First-principles data

We ran HISS on an oxygen vacancy with F added, close to the interface between SiO$_2$ and Si(001) (model 3) (in the silicon, 0.3 Å away from interface 1) (remark: one site in one model; the same calculation in HSE06 missed its lab check) and found that its thermodynamic transition level ε(+1/-1) relative to the Si valence band maximum is 1.27 eV.
We ran TASK on a near-interface Si vacancy with added H at HfSiO$_4$ on Si(001) (3.1 Å into the silicon from its upper (001) interface with HfSiO$_4$ (interface 1)) (remark: one site in one model; includes a wider rearrangement of the stack; the same calculation in HSE06 missed its lab check) and found that its thermodynamic transition level ε(0/-1) relative to the Si valence band maximum is 0.70 eV.
We ran HISS on S on Si's site with added H near the interface of Si4O5N2 on Si(001) (2.9 Å into the Si from interface 1) (remark: one site in one model; one charge is only metastable; the same calculation in HSE06 missed its lab check) and found that its thermodynamic transition level ε(0/-1) relative to the Si valence band maximum is 1.79 eV.
When N_Si in the vicinity of the Si$_2$N$_2$O/Si(001) interface (in the silicon, 3.9 Å away from interface 1) is calculated with r2SCAN (remark: one site in one model; one charge is only metastable; the same calculation in HSE06 missed its lab check), the thermodynamic transition level ε(+1/0) relative to the Si valence band maximum is -0.56 eV.
When a silicon monovacancy near the interface of HfO$_2$ with the (001) face of silicon (1.6 Å into the Si from interface 2, the lower (001) face of Si against HfO2, at a site bonded to 4 Si) is calculated with TASK (remark: one site in one model; a metastable level in HSE06; a nearby site is lower; a lower state of another sort isn't counted; the defect moves or rebonds away from this site; includes a wider rearrangement of the stack; not converged with the cell's size; the same calculation in HSE06 missed its lab check), the thermodynamic transition level ε(+1/0) relative to the Si valence band maximum is 0.92 eV.
We ran HISS on sulfur substituting for silicon with added hydrogen close to the interface between Si$_3$N$_4$ and Si(001) (in the silicon, 3.3 Å away from interface 1) (remark: one site in one model; includes a wider rearrangement of the stack; the same calculation in HSE06 missed its lab check) and found that its thermodynamic transition level ε(+1/0) relative to the Si valence band maximum is 0.78 eV and its thermodynamic transition level ε(0/-1) relative to the Si valence band maximum is 1.25 eV.